First-principles data

N-decorated O vacancy near the interface of amorphous Al2O3 on amorphous InGaZnO4, 0.2 Å from interface 1 on the amorphous InGaZnO4 side / HSE06 hybrid DFT (remark: one site in one model; the defect moves or rebonds away from this site; its depth differs with its charge) / net spin moment (charge state +5): 0.00 μB / length of the N atom's shortest bond, to O (charge state +5): 1.199 Å / intrinsic atomic orbital (IAO) charge of the N atom (charge state +5): 0.23 e
amorphous oxide of Ga and Zn in the atomic ratio 2:1, O atom (bonded to 2 Ga and 2 Zn at 1.85 to 2.36 Å), quenched, defect-free, sample ID 3 / LAK on r2SCAN geometries (remark: such values missed their lab check; a learned potential made the glass) / quadrupole coupling C_Q of ¹⁷O: -3.95 MHz